Calculated properties

Compound & Symmetry & Method & Remark & Result \\
\hline
L10 TiIr & - & r2SCAN & without LO-TO splitting & highest phonon wavenumber at q = 0 (without LO–TO splitting) 202 cm^-1 \\
Ac4N2Te3 & C2/m & r2SCAN & - & average electron effective mass 0.50 mₑ \\
AlMoSiN & P63mc & LDA & - & density of states within about 0.2 eV of the Fermi energy 0.524 states/eV per atom \\
Ta2VCrCo2 & C2/m & PET-OMat-S (machine-learned potential) & without LO-TO splitting & highest phonon wavenumber at q = 0 (without LO–TO splitting) 327 cm^-1 \\